Simulation summary

| Crystal | Symmetry | Method | Remark | Heat of formation [eV per atom] | experimental value |
|---|---|---|---|---|---|
| Co3Pt3Al2 | Fmmm | optB86b-vdW | doubtful: it includes the strain energy of another functional's geometry | -0.4 | - |
| TiTaVSi6 | P2 | MACE-MPA-0 (machine-learned potential) | - | -0.5 | - |
| HT-clinoenstatite MgSiO3 | - | r2SCAN | doubtful: it includes the strain energy of another functional's geometry | -3.1 | MgSiO3 (enstatite, Pbca): formation enthalpy = -1548.9 kJ/mol, or -3.2107 eV/atom (298 K) |
| Sc6C5N | C2/m | PET-OMat-S (machine-learned potential) | - | -0.5 | - |